## thermal Ir ALD process (precursor: (1,5-cyclooctadiene)(ethylcyclopentadienyl)iridium(I), reactants: NH3 then H2, substrate: Ir(111)), doses: 10 Pa for 2 s then 100 Pa for 10 s then 100 Pa for 10 s, with 5 s purges, cod: 1,5-cyclooctadiene
a mean-field microkinetic model on r2SCAN+rVV10//rev-vdW-DF2 (worse than guessing on published processes) results
remark: this model missed its lab check; the model has no sink for the precursor's carbon, so any that stays limits growth; no growth of Ir; that may be false, as this functional puts deposition too far uphill
net Ir growth per cycle at 100 °C: 0.00 atoms/nm²
net Ir growth per cycle at 300 °C: 0.039 atoms/nm²